Computed values

Crystal  Case  Method  Remark  Result
bare (0001) face of ruthenium  HfCl4 adsorbed on a full inhibitor layer of pyridine (bound by pyridine → pyridine*; 2.5 per nm²), less one molecule per cell,, slab cell with a surface area of 1.57 nm²  r2SCAN+rVV10  not checked against measurements  adsorption energy of the intact molecule, negative when bound -3.23 eV
gaseous MoCl2Br2⁺  cation of: dibromodichloromolybdenum  ωB97M-V//ωB97X-D3(BJ)  -  ground state multiplicity M 2
1T-HfSe₂ monolayer, free-standing, with adjacent upper-face and lower-face Se vacancies at minimum separation and one Sb atom  adsorption site, 46-atom periodic sheet  r2SCAN+rVV10  the spin state depends on the k-mesh  E_HOMO vs. vacuum level on the side with the atom -5.05 eV; LUMO energy relative to the vacuum level on the atom's side -4.90 eV
α-cristobalite SiO₂(101) slab with single (Q3) silanols at a coverage of 4.9 nm⁻²  O atom (in C7H11HfO2; bonded to C and Hf; accepting an H bond from O) of the adsorbed product of the step O-Hf(MeCp)2(OMe)* + H2O → O-Hf(MeCp)(OH)(OMe)* + MeCpH (earlier: Hf(MeCp)2Me(OMe) binds at O-H and loses Me as CH4), surface coverage 0.61 nm⁻²  HSE06 ΔSCF on r2SCAN+rVV10 geometries  not checked against measurements; the product may have lower forms  core-level O 1s binding-energy shift (relative to O bonded to C and Hf in gaseous Hf(MeCp)2Me(OMe)) 0.90 eV
free-standing (0001) film of 6 cation layers cut from layered hexagonal (P63/mmc) GaN  hkl relative to a 3.3 Å × 3.3 Å × 4.7 Å cell, unpassivated  one-shot HSE06 on r2SCAN+rVV10 orbitals and geometries  not checked against measurements; the k-mesh can miss a band edge  average bulk-based EA of the two surfaces 2.84 eV
clean Si(001)-2×1, strained by +1.5% in its plane  reaction Sb (adatom) + Si (top layer) → Sb (top layer) + Si (adatom) (incorporation of an adatom), 2.44 nm² cell  r2SCAN+rVV10  not checked against measurements  incorporation energy ΔE (exothermic negative) -0.29 eV
the gas-phase dissociative ionization e⁻ + PH2Me → PH2 + CH3⁺ + 2 e⁻  -  ωB97M-V//ωB97X-D3(BJ)  not checked against measurements  thermochemical threshold Eth(0 K) 12.79 eV
oxygen vacancy near the Si₄O₅N₂/Si(001) interface  0.8 Å into the amorphous Si4O5N2 from interface 1, total charge 0, reaction: among the atoms of Si-Si + H2, a step that breaks H-H and forms Si-H and Si-H  r2SCAN  one path at one site in one model; a more direct path may be much lower; only H's modes are counted; not checked against measurements  zero-point vibrational energy (ZPVE) correction to the forward barrier height, with H -0.037 eV; forward-barrier shift from zero-point motion with deuterium -0.026 eV; ΔE_ZPE,rev (H) -0.100 eV; zero-point vibrational energy correction to the reverse activation barrier, deuterium isotope -0.071 eV; zero-point energy correction to the reaction energy, with hydrogen 0.063 eV; ZPE correction to ΔE_rxn with D in place of H 0.045 eV
gas-phase reaction Ti(NEtMe)4 + H2 → TiH(NEtMe)3 + HNEtMe  -  ωB97M(2)//PBE0-D3(BJ)  not checked against measurements  one-step enthalpic barrier at 298 K, measured from the isolated reactants 116.1 kJ mol⁻¹
originally adsorbate-free diamond(100) with rows of non-buckled dimers in 2×1 order, with 11.9 H nm⁻² added by adsorption  reaction H(g) → H(surface), A = 1.01 nm² per surface cell  rev-vdW-DF2//r2SCAN+rVV10  r2SCAN+rVV10 missed its lab check on metals; r2SCAN+rVV10's magnetism here may be an artefact  mean ΔE_rxn from zero up to this coverage -4.33 eV
the reaction SiH2F* → SiH2* + F* on Rh(211)  -  optB88-vdW//rev-vdW-DF2  the same calculation in rev-vdW-DF2 missed its lab check; a bond is so stretched that an adsorbate may be little more than its pieces; only an estimate, as no saddle converged  reaction barrier measured from the adsorbed reactant 1.17 eV
zinc blende GaN with Zn on 33.3% of the cation sites and Ta on 16.7% of the cation sites  stress-free, one quasi-random Ga24Zn16Ta8N48 cell  r2SCAN  not checked against measurements  energy referenced to the wurtzite polymorph 34.8 meV per formula unit